{"compound": "tetragonal Hf-Mn-Ni compound HfMn4Ni15", "space_group": "P4/mmm, tetragonal", "method": "r2SCAN meta-GGA", "product of resistivity and electron mean free path along the least favourable axis [×10⁻¹⁶ Ω m²]": 25.9, "degree of transport spin polarisation [%]": 29}
{"compound": "Ca5Ag2Sb", "space_group": "I4/mcm", "method": "r2SCAN meta-GGA", "product of resistivity and electron mean free path along the least favourable axis [×10⁻¹⁶ Ω m²]": 40.2, "degree of transport spin polarisation [%]": 23}
{"compound": "tetragonal Mn-Pd-Cu compound Mn2Pd6Cu", "space_group": "P4_2/mnm, tetragonal", "method": "r2SCAN meta-GGA", "product of resistivity and electron mean free path along the least favourable axis [×10⁻¹⁶ Ω m²]": 26.2}
{"compound": "RbCH4", "space_group": "Pnma", "method": "r²SCAN+rVV10", "product of resistivity and electron mean free path along the least favourable axis [×10⁻¹⁶ Ω m²]": 452}
{"compound": "orthorhombic Sr2RhIrGe2 (strontium rhodium iridium germanide)", "space_group": "Ibam, orthorhombic", "method": "r²SCAN+rVV10", "product of resistivity and electron mean free path along the least favourable axis [×10⁻¹⁶ Ω m²]": 28.6}
{"compound": "MoAl5", "space_group": "P6322", "method": "r2SCAN meta-GGA", "product of resistivity and electron mean free path along the least favourable axis [×10⁻¹⁶ Ω m²]": 28.1}
{"compound": "trigonal Co-Ni compound Co7Ni2", "space_group": "P-31m, trigonal", "method": "r2SCAN meta-GGA", "product of resistivity and electron mean free path along the least favourable axis [×10⁻¹⁶ Ω m²]": 7.52, "degree of transport spin polarisation [%]": 69}
{"compound": "orthorhombic Gd2YCuAl3Si2", "space_group": "Amm2, orthorhombic", "method": "r2SCAN meta-GGA", "product of resistivity and electron mean free path along the least favourable axis [×10⁻¹⁶ Ω m²]": 31.8}